Relaxed structures from a DFT study of interstitial Na in SiO2 (P3221)

They can include metastable forms, forms that only their symmetry keeps from distorting, and reference structures, such as a clean host or a free molecule. Many lattices were held, and may come from another functional. Learned potentials proposed many of the starting structures, and made any amorphous part.

A supercell with the defect (1 Na, 48 O and 24 Si atoms, charge +1), relaxed in r2SCAN:
73
Lattice="0 -8.5203 -5.416 0 8.5203 -5.416 9.8384 0 -5.416" pbc="T T T"
O 7.942 0.673 -13.821
O 8.774 3.143 -13.301
O 6.378 -1.313 -13.13
Si 9.737 4.277 -12.677
Si 9.523 -4.289 -12.647
Si 7.18 -0.027 -12.592
O 8.688 -3.072 -12.025
O 8.819 5.441 -12.039
O 6.13 1.005 -11.936
O 5.851 3.609 -11.554
O 8.276 -0.512 -11.502
O 3.214 -0.626 -11.411
Si 8.746 -1.922 -10.882
Si 3.765 -2.01 -10.789
Si 6.171 2.193 -10.848
Si 8.688 6.471 -10.801
O 2.579 2.52 -10.251
O 7.675 -5.948 -10.224
O 5.232 -1.749 -10.166
O 7.649 2.306 -10.245
O 7.777 -2.347 -9.677
O 5.086 1.878 -9.703
O 7.658 5.907 -9.688
O 2.779 -2.536 -9.607
O 0.197 1.577 -9.599
Si 6.309 -2.2 -9.055
Si 3.623 2.056 -9.066
Si 8.587 -6.513 -9.013
Si 8.65 1.966 -9.039
Si 6.246 6.219 -8.976
Si 1.326 -2.306 -8.944
O 5.925 -3.669 -8.493
O 5.58 4.841 -8.476
O 3.128 0.656 -8.446
O 8.221 0.617 -8.277
O 0.879 -3.688 -8.181
O 8.574 3.213 -8.005
O 3.866 -5.207 -7.854
O 3.666 3.17 -7.897
O 1.415 -1.194 -7.77
O 6.323 -1.147 -7.83
Si 5.017 -4.194 -7.295
Si 4.684 4.257 -7.26
Si 2.306 0.029 -7.204
Si 7.253 -0.015 -7.145
O 1.253 -7.523 -6.568
O 4.196 -2.953 -6.629
O 3.811 5.42 -6.565
O 1.369 1.138 -6.516
O 6.278 1.103 -6.515
Na 2.405 -4.135 -6.323
O 3.34 -0.52 -6.079
O 5.653 3.615 -6.143
O 0.803 3.659 -6.071
O 0.482 -5.081 -6.041
O 8.172 -0.639 -5.97
Si 1.105 -6.443 -5.392
Si 3.931 -1.866 -5.439
Si 1.303 2.289 -5.384
Si 6.206 2.288 -5.421
O 0.408 -1.8 -4.887
O 2.751 2.554 -4.719
O 0.282 6.663 -4.664
O 5.278 -1.571 -4.641
O 2.81 -2.598 -4.488
O 0.307 1.814 -4.201
O 5.233 1.87 -4.197
Si 1.398 -2.296 -3.709
Si 3.779 2.114 -3.559
O 0.852 -3.653 -3.026
O 3.296 0.77 -2.823
O 1.556 -1.168 -2.583
Si 2.344 -0.015 -1.789

A supercell with the defect (1 Na, 48 O and 24 Si atoms, charge +1), relaxed in HSE06:
73
Lattice="0 -8.5203 -5.416 0 8.5203 -5.416 9.8384 0 -5.416" pbc="T T T"
O 7.946 0.693 -13.807
O 8.79 3.158 -13.317
O 6.395 -1.307 -13.141
Si 9.752 4.278 -12.677
Si 9.527 -4.289 -12.649
Si 7.19 -0.027 -12.592
O 8.695 -3.08 -12.018
O 8.837 5.434 -12.03
O 6.136 0.988 -11.924
O 5.855 3.59 -11.565
O 8.287 -0.52 -11.512
O 3.216 -0.639 -11.421
Si 8.743 -1.926 -10.883
Si 3.757 -2.018 -10.789
Si 6.165 2.182 -10.847
Si 8.685 6.465 -10.801
O 7.663 -5.943 -10.215
O 5.211 -1.752 -10.152
O 7.633 2.301 -10.231
O 2.566 2.521 -10.241
O 7.759 -2.342 -9.692
O 5.069 1.876 -9.715
O 7.643 5.902 -9.704
O 2.76 -2.538 -9.621
O 0.183 1.576 -9.612
Si 6.302 -2.193 -9.055
Si 3.617 2.061 -9.067
Si 8.586 -6.502 -9.015
Si 8.645 1.97 -9.038
Si 6.245 6.223 -8.978
Si 1.319 -2.302 -8.943
O 5.931 -3.657 -8.481
O 5.584 4.851 -8.467
O 3.124 0.667 -8.44
O 8.227 0.628 -8.264
O 0.879 -3.679 -8.176
O 8.583 3.222 -8.014
O 3.875 -5.2 -7.865
O 3.674 3.177 -7.907
O 1.423 -1.191 -7.775
O 6.328 -1.133 -7.841
Si 5.024 -4.196 -7.293
Si 4.689 4.256 -7.261
Si 2.313 0.026 -7.205
Si 7.259 -0.015 -7.146
O 1.265 -7.527 -6.561
O 4.206 -2.966 -6.611
O 3.818 5.409 -6.556
O 1.378 1.123 -6.502
O 6.289 1.096 -6.506
Na 2.406 -4.136 -6.32
O 5.654 3.602 -6.154
O 0.485 -5.09 -6.053
O 3.351 -0.532 -6.094
O 0.811 3.642 -6.083
O 8.173 -0.651 -5.979
Si 1.103 -6.446 -5.394
Si 3.931 -1.869 -5.438
Si 1.3 2.279 -5.382
Si 6.203 2.283 -5.421
O 0.396 -1.804 -4.875
O 2.737 2.551 -4.705
O 5.266 -1.569 -4.629
O 0.264 6.667 -4.646
O 2.801 -2.586 -4.493
O 0.292 1.813 -4.212
O 5.22 1.869 -4.21
Si 1.398 -2.286 -3.708
Si 3.777 2.118 -3.559
O 0.868 -3.639 -3.014
O 3.304 0.781 -2.811
O 1.563 -1.152 -2.595
Si 2.351 -0.012 -1.79

A supercell with the defect (1 Na, 48 O and 24 Si atoms, charge +1), relaxed in PBEsol:
73
Lattice="0 -8.5203 -5.416 0 8.5203 -5.416 9.8384 0 -5.416" pbc="T T T"
O 7.927 0.652 -13.843
O 8.752 3.131 -13.283
O 6.368 -1.336 -13.103
Si 9.728 4.277 -12.679
Si 9.509 -4.29 -12.649
Si 7.169 -0.028 -12.59
O 8.807 5.459 -12.06
O 8.669 -3.057 -12.045
O 6.105 1.013 -11.95
O 8.278 -0.487 -11.488
O 5.859 3.632 -11.534
O 3.206 -0.602 -11.39
Si 8.751 -1.912 -10.885
Si 3.767 -2.002 -10.791
Si 6.177 2.198 -10.846
Si 8.692 6.478 -10.801
O 7.674 2.302 -10.268
O 2.591 2.526 -10.262
O 7.694 -5.94 -10.243
O 5.249 -1.737 -10.185
O 7.799 -2.353 -9.661
O 5.105 1.873 -9.681
O 7.682 5.888 -9.669
O 2.798 -2.549 -9.595
O 0.211 1.563 -9.579
Si 6.314 -2.207 -9.057
Si 3.625 2.05 -9.064
Si 8.585 -6.521 -9.014
Si 8.656 1.954 -9.038
Si 6.255 6.21 -8.972
Si 1.33 -2.312 -8.946
O 5.927 -3.691 -8.514
O 3.124 0.634 -8.463
O 5.575 4.82 -8.497
O 8.225 0.587 -8.292
O 0.873 -3.709 -8.199
O 8.548 3.198 -7.991
O 3.647 3.158 -7.879
O 3.858 -5.219 -7.838
O 6.306 -1.162 -7.814
O 1.408 -1.214 -7.748
Si 5.017 -4.193 -7.296
Si 4.675 4.259 -7.262
Si 2.302 0.028 -7.201
Si 7.245 -0.017 -7.145
O 1.231 -7.508 -6.587
O 4.191 -2.936 -6.644
O 3.793 5.441 -6.589
O 1.351 1.146 -6.529
O 6.261 1.119 -6.541
Na 2.393 -4.111 -6.318
O 3.346 -0.494 -6.061
O 5.648 3.641 -6.124
O 0.798 3.679 -6.056
O 0.469 -5.063 -6.021
O 8.161 -0.619 -5.946
Si 1.103 -6.437 -5.388
Si 3.944 -1.853 -5.435
Si 1.308 2.297 -5.382
Si 6.209 2.295 -5.424
O 0.43 -1.795 -4.908
O 2.772 2.57 -4.738
O 0.302 6.681 -4.681
O 5.307 -1.554 -4.65
O 2.832 -2.597 -4.468
O 0.331 1.809 -4.177
O 5.252 1.858 -4.183
Si 1.401 -2.301 -3.707
Si 3.784 2.108 -3.561
O 0.849 -3.678 -3.047
O 3.29 0.746 -2.846
O 1.528 -1.184 -2.557
Si 2.331 -0.014 -1.788

A supercell with the defect (1 Na, 48 O and 24 Si atoms, charge +1), relaxed in RPBE:
73
Lattice="0 -8.5203 -5.416 0 8.5203 -5.416 9.8384 0 -5.416" pbc="T T T"
O 7.945 0.62 -13.854
O 8.738 3.115 -13.263
O 6.349 -1.339 -13.088
Si 9.717 4.275 -12.674
Si 9.492 -4.295 -12.65
Si 7.167 -0.029 -12.59
O 8.788 5.468 -12.072
O 8.646 -3.058 -12.048
O 6.103 1.036 -11.973
O 8.272 -0.479 -11.471
O 5.855 3.659 -11.507
O 3.203 -0.589 -11.384
Si 8.748 -1.915 -10.879
Si 3.765 -2.001 -10.796
Si 6.19 2.208 -10.848
Si 8.692 6.492 -10.807
O 7.702 2.316 -10.293
O 2.614 2.527 -10.268
O 7.708 -5.944 -10.246
O 5.258 -1.737 -10.201
O 5.136 1.853 -9.665
O 7.699 5.891 -9.657
O 2.804 -2.56 -9.589
O 7.81 -2.368 -9.642
O 0.235 1.558 -9.562
Si 6.311 -2.214 -9.058
Si 3.644 2.036 -9.062
Si 8.595 -6.534 -9.009
Si 1.324 -2.311 -8.954
Si 8.664 1.944 -9.046
Si 6.26 6.21 -8.97
O 5.922 -3.707 -8.52
O 3.14 0.611 -8.47
O 5.579 4.809 -8.508
O 8.223 0.563 -8.321
O 0.85 -3.718 -8.221
O 8.528 3.179 -7.979
O 3.653 3.139 -7.864
O 3.855 -5.237 -7.822
O 6.282 -1.162 -7.814
O 1.396 -1.218 -7.741
Si 5.011 -4.191 -7.288
Si 4.677 4.26 -7.26
Si 2.297 0.031 -7.202
Si 7.233 -0.012 -7.159
O 4.186 -2.916 -6.653
O 1.223 -7.492 -6.599
O 6.251 1.143 -6.573
O 3.775 5.445 -6.605
O 1.339 1.164 -6.549
Na 2.375 -4.081 -6.32
O 5.657 3.67 -6.104
O 0.458 -5.053 -6.006
O 3.336 -0.474 -6.04
O 0.791 3.7 -6.033
O 8.152 -0.599 -5.946
Si 1.113 -6.431 -5.384
Si 3.947 -1.839 -5.427
Si 1.314 2.304 -5.382
Si 6.215 2.302 -5.427
O 0.439 -1.797 -4.916
O 5.324 -1.537 -4.655
O 2.789 2.581 -4.75
O 0.316 6.706 -4.704
O 2.848 -2.591 -4.44
O 0.352 1.798 -4.164
O 5.264 1.84 -4.183
Si 1.397 -2.306 -3.697
Si 3.789 2.096 -3.563
O 0.846 -3.698 -3.053
O 3.285 0.719 -2.87
O 1.491 -1.191 -2.534
Si 2.32 -0.015 -1.79
